Simulation summary

- copper chromium tantalum sulfide Cu2Cr3TaS8 [R-3m], 120° magnetic order: r2SCAN magnetic moment 0.00 μB/atom
- ScCo2 [Fd-3m]: PBEsol magnetic moment 0.47 μB/atom
- Ni-Au-Zn compound Ni2AuZn [P4/mmm], under 7.5 GPa pressure: HSE06 (remark: doubtful: the cell isn't fully relaxed) magnetic moment 0.21 μB/atom
- strontium nickel oxide Sr2Ni3O5 [Immm]: BEEF-vdW magnetic moment 0.32 μB/atom
- RhCo2Ni9 [P4/mmm]: r2SCAN magnetic moment 0.93 μB/atom
- Mg-Pt-Ir compound Mg2Pt9Ir [P4/mmm]: HISS (remark: doubtful) magnetic moment 0.40 μB/atom
- SnTaVS6 [P-31c]: TM magnetic moment 0.15 μB/atom
- MnFe2CoNi [Fmm2], +1% uniaxial strain along [010]: HSE12s magnetic moment 2.48 μB/atom
- Mn-Ir compound Mn5Ir4 [I4/mmm]: PBEsol (remark: not the ground state; doubtful) magnetic moment 0.80 μB/atom
- rubidium vanadium bromide RbVBr3 [P6_3/mmc], ε_[1-100] = -0.75%, uniaxial: PBEsol magnetic moment 0.60 μB/atom
- Co2PtAl3 [P3m1]: v2-sregTM magnetic moment 0.57 μB/atom
- MnCo2B4 [Immm], spins up-up-down-down: HISS magnetic moment 0.00 μB/atom
- vanadium tin platinum sulfide VSn2Pt2S10 [P-3m1]: HSE06+D3(BJ) magnetic moment 0.07 μB/atom
- PuGe [Pnma]: PBEsol magnetic moment 2.90 μB/atom
- indium vanadium fluoride In2VF6 [C2/m], spins antiparallel between neighbouring (010) planes: r2SCAN magnetic moment 0.00 μB/atom
- V-Co compound VCo [Pm-3m]: r2SCAN magnetic moment 0.98 μB/atom
- Ca4Ir2Co2AlGa [C2]: r2SCAN magnetic moment 0.24 μB/atom
- titanium niobium molybdenum oxide TiNbMo2O6 [R3], under 5 GPa pressure: HSE06 magnetic moment 0.30 μB/atom
- gadolinium aluminum oxide Gd3AlO [P-4m2]: PBEsol magnetic moment 0.00 μB/atom
- HfFe3PtNi [Pmm2], at 2.5 GPa: PBEsol magnetic moment 1.23 μB/atom
- TiCrP8 [C2]: PBEsol magnetic moment 0.03 μB/atom
- Hf-Fe-Pd compound HfFePd6 [P4/mmm], (001) plane strained biaxially by -0.8%: LDA magnetic moment 0.54 μB/atom
- chromium gallium titanium selenide Cr3GaTiSe8 [R3m], ferromagnetic alignment: r2SCAN magnetic moment 0.69 μB/atom
- magnesium nickel tin oxide MgNiSn2O6 [R3], FM: r2SCAN50 magnetic moment 0.20 μB/atom